{"compound": "monoclinic ZrO₂", "space_group": "P2₁/c", "system": "O-site vacancy neighboring a Sc substitutional on Zr, charge 0, spin 1/2, on the O site with 3 Zr at a mean 2.09 Å, about C1 symmetry, nucleus: O with 4 Zr at 2.11 to 2.28 Å, 4.97 Å from the atom with the most spin", "method": "r2SCAN on HSE06 geometries", "remark": "in a test radical the isotropic part was over 25% off the all-electron value", "isotropic hyperfine parameter a for ¹⁷O [MHz]": -6.90, "electron–nuclear dipolar coupling constant T for ¹⁷O (A∥ = A_iso + 2T) [MHz]": -1.32}
{"compound": "a-In₂O₃", "system": "In atom (with a share of the trapped electrons; neighbours O at 2.16, 2.16, 2.26, 2.37 and 2.58 Å; nearest metal In at 2.86 Å; 3.84 Å from the defect) at interstitial H (charge -1; as a hydroxyl; nearest metals In at 2.4 Å, In at 2.5 Å, In at 2.7 Å, In at 2.9 Å and In at 2.9 Å)", "method": "HSE06 ΔSCF on r2SCAN geometries", "remark": "not checked against measurements; a learned potential made the glass; it may ionize in a larger cell; metals trap two of the electrons, and in HSE06 such forms are almost never as stable as charge +1; includes a lasting rearrangement of the glass; without the cell's charged background, about 0.2 eV higher per unit of positive charge", "ΔEB(In 3d) with respect to the pristine-film In average [eV]": -0.54}
{"compound": "otherwise clean 2×1 surface of fully strained Si₀.₅Ge₀.₅(001) on Si, in-plane strain −2.0%", "system": "reaction GaCH3* → Ga* + CH3* (decomposition of an adsorbed fragment; the group's CH3 moves to a surface Ge atom that is bonded to its site) bridging neighbouring atoms of two dimers in one row (Si and Si), lateral cell area of 2.36 nm²", "method": "RPBE//r2SCAN+rVV10", "remark": "r2SCAN+rVV10 missed its lab check on barriers; one random arrangement of the alloy; the reference surface relaxed to a lower form", "Ea [eV]": 1.11, "reverse reaction barrier [eV]": 1.54}
{"compound": "rock salt GaN with Li on 16.7% of the cation sites and Nb on 16.7% of the cation sites", "system": "stress-free, one quasi-random Ga32Li8Nb8N48 cell", "method": "r2SCAN+rVV10", "remark": "this method missed its lab check", "relative energy with respect to the wurtzite phase [meV per formula unit]": 287.0}
{"compound": "bare CoSi2(111), ending in a Si-Co-Si trilayer", "system": "O atom (bonded to C, and to Si of the surface) of intact adsorbed Co2(CO)8, coverage 0.91 per nm²", "method": "PBEsol ΔSCF on r2SCAN+rVV10 geometries", "remark": "not checked against measurements; at best metastable, as a reacted form is lower", "ΔEB(O 1s) + Φ(adsorbate-free surface), relative to the average over 6 O bonded to C in gaseous Co₂(CO)₈ [eV]": -3.04}
{"compound": "non-crystalline In-Ga oxide of metal composition In:Ga = 1:1", "system": "O atom (bonded to 1 In and 2 Ga; 2.60 Å from the defect) at an O vacancy (charge 0; the missing O was bonded to 3 In and 1 Ga; nearest metals Ga at 1.6 Å, In at 2.1 Å, In at 2.6 Å, In at 2.6 Å and Ga at 3.6 Å)", "method": "HSE06 on r2SCAN geometries", "remark": "such values missed their lab check; a learned potential made the glass; the sign means little, as η is near 1", "¹⁷O C_Q [MHz]": 3.42}
{"compound": "amorphous In-Zn oxide (In:Zn = 1:3)", "system": "Zn atom (bonded to 4 O and 1 H; to 4 O without the defect; 1.79 Å from the defect) at an O vacancy with one H 2.4 Å away (charge -1; as H on metal; the missing O was bonded to 1 In and 3 Zn; the metals nearest to the vacant site are In at 1.7 Å, Zn at 1.8 Å, Zn at 2.0 Å, Zn at 2.3 Å and In at 3.3 Å)", "method": "DFT (r2SCAN)", "remark": "such values missed their lab check; a learned potential made the glass; it may ionize in a larger cell; metals trap two of the electrons, and in HSE06 such forms are almost never as stable as charge +1", "electric quadrupole interaction constant C_Q(⁶⁷Zn) [MHz]": 29.8, "quadrupolar asymmetry parameter ηQ": 0.43}
{"compound": "θ-Al₂O₃", "space_group": "C2/m", "system": "Al-site vacancy neighboring a N substitutional on O, charge 0, spin 1, on the Al site with 4 O at a mean 1.77 Å and the O site with 3 Al at a mean 1.83 Å, about Cs symmetry, nucleus: O with 4 Al at 1.84 to 1.99 Å, 2.55 Å from the atom with the most spin, mean of 2 alike", "method": "DD-PBE0 on HSE06 geometries", "isotropic hyperfine parameter a for ¹⁷O [MHz]": -4.45, "electron–nuclear dipolar coupling constant T for ¹⁷O (A∥ = A_iso + 2T) [MHz]": -1.87, "¹⁷O quadrupole coupling constant [MHz]": -1.02, "net spin within the atom's Voronoi cell [electrons]": 0.019}
{"compound": "bilayer of ZrSSe (S-Zr-Se from the bottom) on GaSe midway between AbbA BcA and AbbA CaB stacking", "system": "bottom-up stacking notation, uppercase anions, strained into a commensurate 1×1 cell", "method": "HSE06-D3(BJ) on r2SCAN+rVV10 geometries", "remark": "not checked against measurements; sensitive to the layer spacing, which this method didn't relax", "relative energy (AbbA BcA stacking taken as zero) [meV per unit cell]": 27.90}
{"compound": "reactant complex of the gas-phase abstraction Ru(cymene)(chd) + CH3 → Ru(cyclo[C(CH(CH2)(CH3))CHCHC(CH3)CHCH])(chd) + CH4", "system": "doublet; chd: 1,3-cyclohexadiene, cymene: p-cymene", "method": "ωB97X-D3(BJ)", "C-H bond length (bond that breaks during the reaction) [angstrom]": 1.10, "bond order (Mayer) of the C–H bond broken on going from reactants to products": 0.96, "C–H separation for the bond created by the reaction [angstrom]": 3.82, "bond order (Mayer) of the C–H bond formed on going from reactants to products": 0.00}
{"compound": "La₂O₃(0001) (hexagonal phase, clean surface)", "system": "F atom (bonded to 3 La of the surface) of reacted HF (split into F (on La) and H (on O)), surface concentration Γ = 0.83 nm⁻²", "method": "r2SCAN ΔSCF on r2SCAN+rVV10 geometries", "remark": "not checked against measurements; other products may be lower", "initial-state contribution to the F 1s core-level shift relative to F bonded to H in gas-phase HF [eV]": -2.48}
{"compound": "oxygen-deficient ferroelectric o-phase Hf₀.₅Zr₀.₅O₂ (Pca2_1), uncompensated, O-site vacancy fraction 1.56%", "system": "coherent with the (001) plane of the polar phase at +2% biaxial strain, in its own most stable orientation, one SQS supercell (Hf₁₆Zr₁₆O₆₃)", "method": "r2SCAN+rVV10", "remark": "not checked against measurements", "short lattice constant of the pseudocubic cell [angstrom]": 4.976, "middle pseudocubic lattice parameter [angstrom]": 5.140, "length of the longest pseudocubic cell edge [angstrom]": 5.354}
{"compound": "HfO₂", "space_group": "Pca2₁", "system": "O interstitial neighboring a Si substitutional on Hf, charge +1, spin 1/2, about C1 symmetry, nucleus: O with 1 Si at 1.89 Å and 2 Hf at 2.09 to 2.17 Å, 2.39 Å from the atom with the most spin", "method": "hybrid DFT (HSE06)", "remark": "the electron may be partly the host's own", "isotropic hyperfine parameter a for ¹⁷O [MHz]": -4.92, "electron–nuclear dipolar coupling constant T for ¹⁷O (A∥ = A_iso + 2T) [MHz]": -7.86, "¹⁷O quadrupole coupling constant [MHz]": -3.43, "electric field gradient asymmetry parameter": 0.69, "net spin within the atom's Voronoi cell [electrons]": 0.043, "s-projected spin magnetization within the atom's PAW sphere [electrons]": 0.001}
{"compound": "Ni3Si", "space_group": "Pm-3m", "system": "dissolved Rh, rich limits set by the pure elements or spontaneous vacancies, ignoring other compounds", "method": "PBEsol on r2SCAN geometries", "remark": "not checked against measurements", "Ni-rich equilibrium activation enthalpy of interstitial diffusion, with its most stable site as the zero of energy [eV]": 4.81, "Si-rich equilibrium activation enthalpy of interstitial diffusion, with its most stable site as the zero of energy [eV]": 5.51}
{"compound": "GaN(10-10) slab with each top Ga terminated by a single NH₂ and each top N by a single H", "system": "N atom (in H3N2; bonded to 2 H and N; accepting an H bond from N, donating an H bond to N) of the adsorbed product of the step NH2* + N2H4 → NHNH2* + NH3, surface concentration Γ = 1.01 nm⁻²", "method": "r2SCAN ΔSCF on r2SCAN+rVV10 geometries", "remark": "its lab check passed, but had no case like this; the product may have lower forms", "N 1s core-level binding energy (CLBE, from the surface's pre-adsorption vacuum level, aligned to one measured peak) [eV]": 403.82, "N 1s core-level shift with respect to the substrate line [eV]": 2.75, "N 1s CLS in the initial-state approximation, relative to the substrate peak [eV]": 0.87, "final-state term of ΔEB(N 1s) relative to the substrate peak [eV]": 1.88}
{"compound": "gaseous InMe2(iPr-amd)", "system": "name: (N,N'-diisopropylacetamidinato)dimethylindium", "method": "binary-encounter-Bethe (BEB) theory on Hartree-Fock orbitals with an ωB97M-V threshold", "remark": "not checked against measurements", "electron-impact TICS at 8 eV [Å²]": 0.131, "electron-impact TICS at 10 eV [Å²]": 0.654, "electron-impact TICS at 12 eV [Å²]": 1.60, "electron-impact TICS at 15 eV [Å²]": 4.17, "electron-impact TICS at 20 eV [Å²]": 11.4, "electron-impact TICS at 30 eV [Å²]": 22.3}
{"compound": "a-SiOₓ (x = 1.75, Si₄₀O₇₀ model)", "system": "reaction Si-Si + HCl → Si-Cl + H-Si of one molecule with one Si-Si bond, at a 2.29 Å bond chosen as representative, where the Si under attack is bound to 3 O and 1 Si and the departing Si to 3 O and 1 Si, the latter's back bonds at 108°, 109° and 111° to the bond", "method": "r2SCAN+rVV10", "remark": "this method missed its lab check on reaction energies; the glass is a bond-switching model", "ΔGr (T = 25 °C, pi = 1 bar for every gas) [eV]": 1.00, "ΔGr (T = 400 °C, pi = 1 bar for every gas) [eV]": 1.61, "ΔGr (T = 900 °C, pi = 1 bar for every gas) [eV]": 2.40}
{"compound": "alpha-quartz SiO2", "space_group": "P3221", "system": "Ge on Si's site next to S on O's site, charge -1, spin 1/2, about C1 symmetry, nucleus: Ge with 3 O at 1.81 to 1.84 Å and 1 S at 2.39 Å, part of the defect and with the most spin", "method": "r2SCAN on HSE06 geometries", "remark": "a lower, rearranged state exists", "net spin within the atom's Voronoi cell [electrons]": 0.394}
{"compound": "In on Si's site with added H near the interface of pseudomorphic Si0.75Ge0.25 on Si(001)", "system": "3.4 angstroms inside the Si₀.₇₅Ge₀.₂₅ from interface 1", "method": "DFT (r2SCAN)", "remark": "one site in one model; shallow levels aren't counted", "stable charge state across the Si₀.₇₅Ge₀.₂₅ band gap [e]": 0.00}
{"compound": "monoclinic HfO₂(001)/amorphous SiO₂ stack", "system": "O atom (bonded to 2 Si at 1.61 to 1.63 Å with an angle of 149°; 3.4 Å from the defect's centre; 1.4 Å into the amorphous SiO2 from the interface) at an O vacancy (charge 0; 4.6 Å into the amorphous SiO2 from the interface) in a stack", "method": "r2SCAN ΔSCF on HSE06 geometries", "remark": "atoms' shifts narrowly missed their lab check; one small model of the interface; includes this model's interface dipole", "ΔEB(O 1s) relative to the average inside defect-free monoclinic HfO₂ [eV]": 1.44}
{"compound": "(100) surface of TiN, initially bare, where 5.6 N per nm² are each replaced by 3 F", "system": "recoil ejection of F from the surface, primary knock-on atom F, 2.81 Å deeper than the outermost atom, 3 F–Ti bonds to the slab, directed along the normal toward vacuum, 0.71 nm² cell, 0 K", "method": "r2SCAN molecular dynamics", "remark": "not checked against measurements; from the kinematics of one elastic head-on hit from behind, so not a sputtering threshold", "kinematic minimum of the He ion energy for producing the threshold recoil [eV]": 18.4, "kinematic minimum of the Ne ion energy for producing the threshold recoil [eV]": 10.6, "kinematic minimum of the Ar ion energy for producing the threshold recoil [eV]": 12.1, "kinematic minimum of the Kr ion energy for producing the threshold recoil [eV]": 17.6, "kinematic minimum of the Xe ion energy for producing the threshold recoil [eV]": 24.0, "electron energy Ee required to produce the threshold recoil in a head-on elastic collision [keV]": 84.8}
{"compound": "Ru2Al3", "space_group": "I4/mmm", "system": "Os2Al3-type structure, in shear on (001) along [010], other stresses relaxed", "method": "DFT (r2SCAN)", "Cauchy shear stress τ under 21% shear deformation [GPa]": 17.7, "Cauchy shear stress τ under 22.9% shear deformation [GPa]": 17.8, "Cauchy shear stress τ under 24.5% shear deformation [GPa]": 17.8, "Cauchy shear stress τ under 26.2% shear deformation [GPa]": 17.4, "Cauchy shear stress τ under 28% shear deformation [GPa]": 16.4}
{"compound": "WOF₃ adsorbed on the silicon-terminated (112) face of tetragonal WSi₂ already covered with 12.9 oxygen atoms per square nanometer", "system": "lateral cell area: 1.24 nm²", "method": "RPBE//rev-vdW-DF2", "remark": "the same calculation in rev-vdW-DF2 missed its lab check on clean surfaces; the surface itself rearranges; the layer rearranges into a higher form than its reference, and a lower one may exist; may include a further rebuilding of the surface", "ΔE_ads (negative for stable adsorption) [eV]": -0.01}
{"compound": "InP", "space_group": "F-43m", "system": "O on P's site at the In core of the 30° Shockley partial, Burgers vector 1/6⟨112⟩, line along ⟨110⟩, glide plane (111), core structure: glide set, with its core atoms paired along the line, one defect per 16.7 Å of line", "method": "DFT (r2SCAN)", "dNN(O), bulk, q = +1 [angstrom]": 2.35, "Löwdin charge of O in the bulk, charge state +1 [e]": -0.72}